According to r2SCAN, Ca2 Ga1 Si3 Zn4 in P-4m2, tetragonal has a unscreened plasma energy of free electrons of 4.59 eV, a least unscreened plasma energy over polarisations of 1.68 eV, a lowest plasmon of 14.07 eV, a sunlight absorbed by an opaque piece of 46 %, a daylight through a 10 nm film of 21 % and a width of hyperbolic range of 0.36 eV.
At the r2SCAN level, Rh2IrTe6 in C2/m shows a unscreened plasma energy of free electrons of 2.05 eV, a least unscreened plasma energy over polarisations of 1.08 eV, a lowest plasmon of 18.93 eV, a sunlight absorbed by an opaque piece of 49 %, a daylight through a 10 nm film of 18 % and a width of hyperbolic range of 0.05 eV.
According to r2SCAN, Ir1 N1 Si1 Sr1 in P4/nmm, tetragonal has a unscreened plasma energy of free electrons of 2.23 eV, a least unscreened plasma energy over polarisations of 0.91 eV, a lowest plasmon of 16.18 eV, a sunlight absorbed by an opaque piece of 61 %, a daylight through a 10 nm film of 45 % and a width of hyperbolic range of 0.00 eV.
According to r2SCAN, Al1 Pt15 Sn4 in P4/mmm, tetragonal has a unscreened plasma energy of free electrons of 2.01 eV, a least unscreened plasma energy over polarisations of 1.15 eV, a lowest plasmon of 22.52 eV, a sunlight absorbed by an opaque piece of 42 %, a daylight through a 10 nm film of 10 % and a width of hyperbolic range of 0.00 eV.
According to r2SCAN, Al1 Au1 Cu2 in I4/mmm, tetragonal has a unscreened plasma energy of free electrons of 7.45 eV, a least unscreened plasma energy over polarisations of 6.28 eV, a lowest plasmon of 17.58 eV, a plasmonic quality −ε1/ε2 at 633 nm of 1.1, a sunlight absorbed by an opaque piece of 29 % and a daylight through a 10 nm film of 31 %.
At the r2SCAN level, Ga3 Y1 in R-3m, rhombohedral shows a unscreened plasma energy of free electrons of 3.79 eV, a least unscreened plasma energy over polarisations of 3.42 eV, a lowest plasmon of 14.18 eV, a plasmonic quality −ε1/ε2 at 633 nm of 0.43, a sunlight absorbed by an opaque piece of 31 % and a daylight through a 10 nm film of 14 %.
According to r2SCAN, Al1 As3 Ni12 in P4/mmm, tetragonal has a unscreened plasma energy of free electrons of 2.65 eV, a least unscreened plasma energy over polarisations of 2.00 eV, a lowest plasmon of 18.77 eV, a plasmonic quality −ε1/ε2 at 633 nm of 0.57, a sunlight absorbed by an opaque piece of 36 % and a daylight through a 10 nm film of 21 %.
According to r2SCAN+rVV10, In1 La2 O1 Y1 in P4/mmm, tetragonal has a unscreened plasma energy of free electrons of 3.74 eV, a lowest plasmon of 12.58 eV, a plasmonic quality −ε1/ε2 at 633 nm of 0.41, a sunlight absorbed by an opaque piece of 43 %, a daylight through a 10 nm film of 30 % and a width of hyperbolic range of 0.00 eV.
According to r2SCAN, Ni1 Sb3 Zr5 in P63/mcm, hexagonal has a unscreened plasma energy of free electrons of 3.13 eV, a least unscreened plasma energy over polarisations of 2.21 eV, a lowest plasmon of 17.63 eV, a sunlight absorbed by an opaque piece of 47 %, a daylight through a 10 nm film of 27 % and a width of hyperbolic range of 0.00 eV.
According to r2SCAN, Ga1 In1 Mg2 Sr1 in I4mm, tetragonal has a unscreened plasma energy of free electrons of 5.00 eV, a least unscreened plasma energy over polarisations of 4.61 eV, a lowest plasmon of 11.37 eV, a plasmonic quality −ε1/ε2 at 633 nm of 0.53, a sunlight absorbed by an opaque piece of 41 % and a daylight through a 10 nm film of 29 %.
According to r2SCAN, La2 Mg1 Rh3 Si4 in P-4m2, tetragonal has a unscreened plasma energy of free electrons of 3.86 eV, a least unscreened plasma energy over polarisations of 2.34 eV, a lowest plasmon of 15.51 eV, a plasmonic quality −ε1/ε2 at 633 nm of 0.21, a sunlight absorbed by an opaque piece of 42 % and a daylight through a 10 nm film of 37 %.
At the r2SCAN level, Ti2Ni in I4/mcm shows a unscreened plasma energy of free electrons of 2.24 eV, a least unscreened plasma energy over polarisations of 2.06 eV, a lowest plasmon of 16.42 eV, a plasmonic quality −ε1/ε2 at 633 nm of 0.04, a sunlight absorbed by an opaque piece of 40 % and a daylight through a 10 nm film of 21 %.
At the r2SCAN level, Ag2 Au2 Zn5 in C2/m, monoclinic shows a unscreened plasma energy of free electrons of 7.12 eV, a least unscreened plasma energy over polarisations of 6.58 eV, a plasmonic quality −ε1/ε2 at 633 nm of 1.2, a sunlight absorbed by an opaque piece of 21 %, a daylight through a 10 nm film of 23 % and a width of hyperbolic range of 0.00 eV.
At the r2SCAN level, BaCaMg6 in Amm2 shows a unscreened plasma energy of free electrons of 3.38 eV, a least unscreened plasma energy over polarisations of 3.33 eV, a lowest plasmon of 9.55 eV, a plasmonic quality −ε1/ε2 at 633 nm of 1.6, a sunlight absorbed by an opaque piece of 23 % and a daylight through a 10 nm film of 39 %.
According to r2SCAN, Ir1 Nb8 in Fmmm, orthorhombic has a unscreened plasma energy of free electrons of 5.66 eV, a lowest plasmon of 11.66 eV, a plasmonic quality −ε1/ε2 at 633 nm of 0.25, a sunlight absorbed by an opaque piece of 31 %, a daylight through a 10 nm film of 14 % and a width of hyperbolic range of 0.00 eV.
According to r2SCAN, V4CuGaC2 in P-6m2 has a unscreened plasma energy of free electrons of 2.95 eV, a least unscreened plasma energy over polarisations of 1.90 eV, a lowest plasmon of 13.39 eV, a sunlight absorbed by an opaque piece of 44 %, a daylight through a 10 nm film of 23 % and a width of hyperbolic range of 0.00 eV.
According to r2SCAN+rVV10, Ba2Ge2Bi in Cmmm has a unscreened plasma energy of free electrons of 3.11 eV, a least unscreened plasma energy over polarisations of 2.84 eV, a lowest plasmon of 11.46 eV, a sunlight absorbed by an opaque piece of 55 %, a daylight through a 10 nm film of 34 % and a width of hyperbolic range of 0.00 eV.
According to r2SCAN, Al8 Pd1 Ti2 in P4/mmm, tetragonal has a unscreened plasma energy of free electrons of 3.87 eV, a least unscreened plasma energy over polarisations of 2.74 eV, a lowest plasmon of 16.60 eV, a sunlight absorbed by an opaque piece of 43 %, a daylight through a 10 nm film of 22 % and a width of hyperbolic range of 0.00 eV.
At the r2SCAN level, Co1 Ru1 Si2 Sr1 in I-4m2, tetragonal shows a unscreened plasma energy of free electrons of 3.60 eV, a least unscreened plasma energy over polarisations of 3.06 eV, a lowest plasmon of 14.98 eV, a sunlight absorbed by an opaque piece of 52 %, a daylight through a 10 nm film of 35 % and a width of hyperbolic range of 0.00 eV.
At the r2SCAN+rVV10 level, Ca1 La3 N1 in Pm-3m, cubic shows a unscreened plasma energy of free electrons of 4.16 eV, a lowest plasmon of 10.33 eV, a plasmonic quality −ε1/ε2 at 633 nm of 0.67, a sunlight absorbed by an opaque piece of 41 %, a daylight through a 10 nm film of 38 % and a mean interband ε2 from 800 to 2500 nm of 19.
According to r2SCAN, Rh5AuGa4 in P4/mmm has a unscreened plasma energy of free electrons of 4.28 eV, a least unscreened plasma energy over polarisations of 3.57 eV, a lowest plasmon of 18.40 eV, a sunlight absorbed by an opaque piece of 44 %, a daylight through a 10 nm film of 24 % and a width of hyperbolic range of 0.00 eV.
According to r2SCAN, Ir1 Pt1 Zr2 in Amm2, orthorhombic has a unscreened plasma energy of free electrons of 4.48 eV, a least unscreened plasma energy over polarisations of 3.75 eV, a lowest plasmon of 13.72 eV, a sunlight absorbed by an opaque piece of 43 %, a daylight through a 10 nm film of 23 % and a width of hyperbolic range of 0.00 eV.
According to r2SCAN, Cu2 Nb1 Sn4 Ti1 in P4mm, tetragonal has a unscreened plasma energy of free electrons of 2.41 eV, a least unscreened plasma energy over polarisations of 1.77 eV, a lowest plasmon of 15.46 eV, a sunlight absorbed by an opaque piece of 44 %, a daylight through a 10 nm film of 16 % and a width of hyperbolic range of 0.00 eV.
At the r2SCAN level, Ga2 In1 Ir5 Y2 in P4/mbm, tetragonal shows a unscreened plasma energy of free electrons of 3.88 eV, a least unscreened plasma energy over polarisations of 2.67 eV, a lowest plasmon of 13.18 eV, a plasmonic quality −ε1/ε2 at 633 nm of 0.01, a sunlight absorbed by an opaque piece of 41 % and a daylight through a 10 nm film of 26 %.
According to r2SCAN, Ag3 Pd1 in Pmmn, orthorhombic has a unscreened plasma energy of free electrons of 6.98 eV, a least unscreened plasma energy over polarisations of 6.89 eV, a plasmonic quality −ε1/ε2 at 633 nm of 0.65, a sunlight absorbed by an opaque piece of 29 %, a daylight through a 10 nm film of 39 % and a width of hyperbolic range of 0.00 eV.
According to r2SCAN, As1 Sn2 Ti6 in P-62m, hexagonal has a unscreened plasma energy of free electrons of 2.14 eV, a least unscreened plasma energy over polarisations of 1.41 eV, a lowest plasmon of 17.27 eV, a plasmonic quality −ε1/ε2 at 633 nm of 0.10, a sunlight absorbed by an opaque piece of 44 % and a daylight through a 10 nm film of 30 %.
According to r2SCAN, Ga1 Ir2 Mg2 in Immm, orthorhombic has a unscreened plasma energy of free electrons of 4.42 eV, a least unscreened plasma energy over polarisations of 3.15 eV, a lowest plasmon of 17.92 eV, a plasmonic quality −ε1/ε2 at 633 nm of 0.21, a sunlight absorbed by an opaque piece of 44 % and a daylight through a 10 nm film of 28 %.
At the r2SCAN level, C2 Ca1 Co2 in I4/mmm, tetragonal shows a unscreened plasma energy of free electrons of 3.93 eV, a least unscreened plasma energy over polarisations of 3.65 eV, a lowest plasmon of 8.17 eV, a sunlight absorbed by an opaque piece of 52 %, a daylight through a 10 nm film of 27 % and a width of hyperbolic range of 0.00 eV.
According to r2SCAN, In1 Ir2 Zr1 in I4/mmm, tetragonal has a unscreened plasma energy of free electrons of 5.23 eV, a least unscreened plasma energy over polarisations of 2.26 eV, a lowest plasmon of 14.41 eV, a sunlight absorbed by an opaque piece of 43 %, a daylight through a 10 nm film of 17 % and a width of hyperbolic range of 1.34 eV.
At the r2SCAN level, Ca1 In15 Sn4 in P4/mmm, tetragonal shows a unscreened plasma energy of free electrons of 5.90 eV, a least unscreened plasma energy over polarisations of 5.35 eV, a lowest plasmon of 11.44 eV, a plasmonic quality −ε1/ε2 at 633 nm of 1.8, a sunlight absorbed by an opaque piece of 13 % and a daylight through a 10 nm film of 13 %.
According to r2SCAN, Cu1 Pd1 Zn1 Zr1 in F-43m, cubic has a unscreened plasma energy of free electrons of 4.65 eV, a lowest plasmon of 13.53 eV, a sunlight absorbed by an opaque piece of 43 %, a daylight through a 10 nm film of 39 % and a mean interband ε2 from 800 to 2500 nm of 34.
According to r2SCAN, Al1 Ni2 Pt2 Ti2 Zn1 in P-4m2, tetragonal has a unscreened plasma energy of free electrons of 4.11 eV, a lowest plasmon of 15.39 eV, a sunlight absorbed by an opaque piece of 46 %, a daylight through a 10 nm film of 24 %, a width of hyperbolic range of 0.00 eV and a mean interband ε2 from 800 to 2500 nm of 29.